Simulation summary

[PBE+D3(BJ)] NaGaSeTe (P6₃mc): density of states N(E) averaged over approximately EF ± 0.2 eV = 0.856 states/eV per atom
[DFT-PBE] ordered Sn₀.₅Si₀.₂₅Ge₀.₂₅Se₂ (Imm2): calculated Eg = 0.00 eV
[DFT-r2SCAN] MnFeBi (P6̄2m): volumetric mass density = 9.488 g/cm³, average nearest-neighbor distance ⟨dNN⟩ = 2.721 Å, length of lattice vector a = 7.476 Å, c = 3.469 Å, avg. NN distance at the Bi site (9 neighbors) = 2.818 Å
[HSE06@PBE] MgGeO₂ (C2/m): calculated Eg = 3.51 eV